Computed values

formula  symmetry  case  measured  functional  result
niobium(IV) oxide  C2/m  in the VO2 lattice  unstrained NbO2 (I41/a): band gap 0.88 eV  PBE  calculated Eg 0.00 eV
Pb4GeSn3  Cm  -  -  PBEsol  volume per atom 36.3 Å3/atom